Calculated properties

Formula & Symmetry & Case & Method & Remark & Result \\
\hline
AlB3P2Sb2 & Cmm2 & at 6 GPa & PET-MAD-S 1.6 (machine-learned potential) & without LO-TO splitting & maximum zone-center phonon frequency (no LO-TO splitting) 670 1/cm \\
In3 N7 Sc4 & R3m, rhombohedral & - & BEEF-vdW & - & hole conductivity effective mass (directional harmonic mean) 0.451 mₑ \\